Simulation summary

Y4CSeS2 (P2/m, no. 10), I-for-S substitution (site 2 of 2), 1-in-8 replacement
functional: r2SCAN+SOC
electronic density of states near the Fermi level (within about 0.4 eV): 0.290 states/eV per atom

Sc3Rh2Ag (P4/mmm), neutral Sc vacancy (13-fold site), 24-atom cell
functional: BLYP
electronic density of states near the Fermi level (within about 0.4 eV): 0.635 states/eV per atom

L10 manganese aluminum, Nb-for-Al substitution, Nb doping level: 25%
functional: r2SCAN
electronic density of states near the Fermi level (within about 0.4 eV): 0.513 states/eV per atom
spin polarization P close to the Fermi level: -9.38 %
net spin magnetisation per cell: 11.99 μ_B
largest atomic spin magnetic moment: 3.446 μ_B

Hf4Ta2Al3C3 (C2/c, no. 15)
functional: HISS
electronic density of states near the Fermi level (within about 0.4 eV): 0.253 states/eV per atom